We ran transition-state theory with Eckart tunneling on PBE0-D3(BJ)//ωB97X-D3(BJ) on gas-phase ligand exchange between WCl6 and Al(CH3)3 to form W(CH3)Cl5 and Al(CH3)2Cl (remark: not checked against measurements) and found that its log10 of the bimolecular rate constant in cm³/(molecule·s) at 100 °C (high-pressure limit) is -23.8, its log10 of the bimolecular rate constant in cm³/(molecule·s) at 200 °C (high-pressure limit) is -21.9, its log10 of the bimolecular rate constant in cm³/(molecule·s) at 300 °C (high-pressure limit) is -20.6 and its log10 of the bimolecular rate constant in cm³/(molecule·s) at 400 °C (high-pressure limit) is -19.7.
We ran r²SCAN+rVV10 on antipolar orthorhombic (Pbca) Hf0.5Zr0.5O2 doped with 6.25 cat.% Ga, charge-compensated by oxygen vacancies on 1.56% of the O sites (on a (111) polar-phase template at -2% epitaxial strain, in its own energetically favored orientation, one Hf15Zr15Ga2O63 quasirandom configuration) and found that its effective coordination number around Ga is 5.6, its mean bond length of gallium atoms is 2.012 Å, its effective coordination number around Hf is 6.8, its mean bond length of hafnium atoms is 2.119 Å, its effective coordination number around Zr is 6.7 and its mean bond length of zirconium atoms is 2.128 Å.
When one F atom on free-standing graphene with a single C vacancy (where it lands) is calculated with RPBE-D3(0) on r²SCAN+rVV10 geometries, the total magnetic moment μ_tot (spin contribution) is 0.04 μ_B.
When Si-Cl cleavage by OH⁻(aq) in SiH3-Cl (3 extra explicit H2O, [etchant] = 1 M, direct route, no adduct) is calculated with r²SCAN-D4/SMD//B3LYP-D4 (remark: this method missed its lab check; no saddle was found, so a constrained structure stands in for it; in ωB97M-V/SMD it lies below a neighboring minimum, so is no barrier from that side), the G(TS) − G(separated reactants) at 25 °C for forming Si-O, breaking Si-Cl and transferring H is 29.4 kJ mol⁻¹.
When Al_Ni–V_Ni defect complex in NiAl (space group Pm-3m) is calculated with RPBE (remark: the same calculation in r2SCAN missed its lab check on diffusion in compounds), the effective formation energy at 300 °C and exact stoichiometry is 2.53 eV.
When the reaction Si-Si + H2O → Si-OH + H-Si of one molecule with one Si-Si bond in hydrogenated amorphous silicon carbide (SiC:H) with 42% H (modelled as Si40C44H60) (at one 2.31 Å bond picked as typical, with the attacked Si bonded to 1 H, 2 C and 1 Si, and the leaving Si to 2 C and 2 Si at angles of 103°, 113° and 114° to the bond) is calculated with r²SCAN+rVV10 (remark: not checked against measurements; the glass is a bond-switching model), the energy of the pre-reaction complex relative to the gas-phase molecule and the bare glass is -0.27 eV.
We ran DFT (LDA) on TiO2 (structure type: anatase) (film orientation: (101), biaxial strain: -2%, SG: C2/m, axes: ideal anatase cell, T: 0 K, single domain, constant strain) (remark: the same calculation in r2SCAN+rVV10 missed its lab check) and found that its secant permittivity along the film normal between ±1 MV/cm is 58.2, its induced OOP polarization at a bias field of 1 MV/cm is 5.07 μC cm⁻² and its out-of-plane Wst at 1 MV/cm is 2.53 J/cm³.
We ran transition-state theory on RPBE with r²SCAN+rVV10's prefactor on a single Ru adatom on Ta(110) with Sb in a quarter of its top layer (remark: not checked against measurements; probably depends on the cell's size; the added element's arrangement is assumed) and found that its Γ_hop per path in the easiest direction at 25 °C is 2.2e-05 s⁻¹, its Γ_hop per path in the easiest direction at 100 °C is 0.061 s⁻¹, its Γ_hop per path in the easiest direction at 250 °C is 500 s⁻¹ and its Γ_hop per path in the easiest direction at 400 °C is 75000 s⁻¹.
When the dissociation of [Cu(OH)3(H2O)]⁻ into [Cu(OH)4]²⁻ and H⁺ in water is calculated with r²SCAN-D4/SMD//B3LYP-D4 with no outer waters and a literature proton hydration energy (remark: the same calculation in ωB97M-V/SMD missed its lab check; the method's mean absolute error on like measurements is 4.0 log units), the pK_a at 25 °C is 16.5.
We ran r²SCAN+rVV10 on HfO2:Cd (9.38 cat%) in the monoclinic P21/c phase with compensating V_O on 4.69% of sites (no applied stress, one SQS realization with cell contents Hf29Cd3O61) and found that its monoclinic β angle is 99.0 ° and its cell volume normalized per cation site is 34.58 Å^3.
We ran r²SCAN+rVV10 on a freestanding HfO2 membrane with (111) faces and 5 cation layers, derived from the polar oIII polymorph (Pca2_1) (bulk P ∥ c, 1×2 cell, 1 × [OH⁻(ads) on the +P face, H⁺(ads) on the −P face] per 90 Å² cell) (remark: not checked against measurements; includes the effect of the field from its faces' net charge) and found that its excess normal force per unit width per face along the 7.11 Å cell edge (positive in tension) is 4.48 N/m, its surface excess stress per side of the slab, at right angles to the 7.11 Å cell axis (negative if compressive) is 3.34 N/m and its magnitude of the excess stress σxy per face (x along the 7.11 Å cell edge) is 0.09 N/m.
We ran B2GP-PLYP-D3(BJ)//ωB97X-D3(BJ) on gas-phase negative ion formation via e⁻ + TiF3Cl → TiF3⁻ + Cl (remark: not checked against measurements) and found that its Eth (thermochemical, 0 K) is 3.14 eV.